Simulation summary

CuSe₂ (110) surface [Pnnm, #58], 7.9 Å film; DFT (PBE); DOS within ~0.2 eV of EF: 0.522 states/eV per atom
CoFe₄ [C2/m, #12]; DFT (PBEsol) (remark: doubtful); DOS within ~0.2 eV of EF: 1.588 states/eV per atom